Computed values

Formula; Symmetry; Case; Functional; Remark; E_vac − E_CBM [eV]; experimental value
(0 0 1) θ-aluminum(III) oxide surface; C2/m; 5.5 Å film; DFT-PBE; -; 3.55; Al2O3 (phase not stated): electron affinity = 1.92 eV
(0 0 1) pyrite-type magnesium difluoride surface; -; 9.9 Å film; DFT-PBE; -; 2.46; -
Cd3HgTe4; Cm; (010) surface, 9.2 Å film; DFT (LDA); -; 4.01; -
MgSnIBr5; -; sheet; DFT (LDA); doubtful; 5.50; -
ScNbO4; Pmn21; (100) surface, 6.8 Å film; DFT-PBEsol; -; 3.69; -
alpha-PbF2; Pnma; (001) surface, 11.5 Å film; DFT (LDA); -; 2.26; -
In₃Se₂S; Cm; free-standing 2D crystal, 1 layer; HSE06@PBE; -; 4.10; -
(112̄0) ordered Ga₀.₅Al₀.₅Sb surface; R3m; 13.0 Å film; HSE06@PBE; -; 3.83; -
ordered Ga₀.₅Al₀.₅N; -; film with its surfaces parallel to the (112̄0) planes, about 8 Å thick, with Sc for the outermost Al; PW91; -; 2.37; -
boron nitride (BN); F4̄3m; (1 1 0) surface plane, 12.8 Å film; DFT-PBE; -; 4.15; BN (cubic, F-43m): electron affinity = -0.3 eV
Mg2SnS3; P-3m1; (10-10) surface, 16.4 Å film; r²SCAN+D3(BJ); -; 2.89; -
(112̄0) CdPbTe₂ surface; R3̄m; 4.5 Å film; DFT-PBEsol; -; 3.91; -